Calculated properties

- Sc2InYB2N6 (space group Cm): r2SCAN meta-GGA (remark: doubtful) mean electron effective mass 0.59 electron masses
- potassium gold hydride KAuH2 (space group R-3m): DFT-LDA (remark: doubtful: it relaxed to a cell whose proportions differ from the given one's by over 8%) mean electron effective mass 0.35 electron masses
- Be3ZnS3Te (space group R3m): PBEsol+U mean electron effective mass 0.34 electron masses
- yttrium indium gallium nitride YIn2GaN4 (space group Pmm2): DFT (PBEsol) mean electron effective mass 0.14 electron masses
- cesium osmium fluoride CsOsF6 (space group R-3m): DFT (PBEsol) (remark: doubtful) mean electron effective mass 5.24 electron masses
- magnesium thallium chloride MgTl2Cl4 (space group C2/m): DFT-LDA mean electron effective mass 0.82 electron masses
- In2AlGaSSe3 (space group Cm): r2SCAN+D3(BJ)-ATM+SOC (remark: doubtful) mean electron effective mass 0.19 electron masses
- rubidium potassium magnesium hydride RbKMgH4 (space group I4mm): SCAN+rVV10 mean electron effective mass 0.47 electron masses
- Cd3Sc3P3SeS2 (space group Cm): BEEF-vdW mean electron effective mass 0.26 electron masses
- Rb5HBr3F (space group Cm): r2SCAN+SOC mean electron effective mass 0.76 electron masses
- Cd2Mg3ZnTe6 (space group P1): DFT (PBEsol) mean electron effective mass 0.12 electron masses
- rubidium lithium platinum oxide Rb2Li2PtO4 (space group C2/m): mBEEF (remark: doubtful: the cell isn't fully relaxed) mean electron effective mass 3.49 electron masses
- CdPbSeTe (space group P3m1): DFT-LDA mean electron effective mass 0.21 electron masses
- AlIn2GaO4F4 (space group Cm): HSE06 hybrid DFT mean electron effective mass 0.36 electron masses
- In2Si2Te3S3 (space group Cm): r2SCAN+D3(BJ) mean electron effective mass 0.33 electron masses
- RbNaZnO2 (space group C2/m): r2SCAN meta-GGA mean electron effective mass 0.31 electron masses
- TiSiO4 (space group Cmmm): DFT (PBEsol) mean electron effective mass 0.82 electron masses
- Al5PSb4 (space group I-4): r2SCAN meta-GGA (remark: doubtful) mean electron effective mass 0.34 electron masses
- cesium sodium mercury antimonide Cs2Na2HgSb2 (space group R-3m): DFT (PBEsol) mean electron effective mass 0.26 electron masses
- SnZnSSe (space group Cm): DFT (PBEsol) mean electron effective mass 0.37 electron masses
- ordered Rb0.5Na0.5Br (space group R-3m): r2SCAN meta-GGA mean electron effective mass 0.36 electron masses
- Hg4MgS4Se (space group R3m): EV93 mean electron effective mass 0.06 electron masses
- K4BeBi2 intermetallic (space group R-3m): DFT (PBEsol) mean electron effective mass 0.20 electron masses
- rubidium sodium copper oxide RbNa2CuO2 (space group I4/mmm): r2SCAN meta-GGA mean electron effective mass 0.71 electron masses